DFT results

compound & symmetry & theory & result \\
\hline
Bi$_{4}$Ca$_{4}$Sr$_{3}$ & #71 & r²SCAN+rVV10 & elastic constant (C44) 12.2 GPa; elastic constant (C55) 13.6 GPa; elastic constant (C66) 25.4 GPa \\
Y$_{4}$AsP$_{2}$Se & #10 & r²SCAN & elastic constant (C11) 165 GPa; elastic constant (C12) 42.0 GPa; elastic constant (C13) 55.6 GPa; elastic constant (C22) 165 GPa; elastic constant (C23) 55.8 GPa; elastic constant (C33) 150 GPa \\